DFT results

* Ag1 Au5, (110)-oriented film, about 8 Å thick ({210} on the underlying cubic axes): LDA work function 5.10 eV